Computed values

- hexagonal AgPd [P-6m2, #187]: optB88-vdW resistivity times mean free path, ρλ (in the basal plane) 7.950 10⁻¹⁶ Ω m², resistivity times mean free path, ρλ (along c) 13.13 10⁻¹⁶ Ω m², energy relative to the CuPt type structure 10.48 meV/atom
- Hf2Ti2O [P-3m1], on the lattice of Hf2Zr2O: HISS density of states within about 0.2 eV of the Fermi level 0.610 states/eV per atom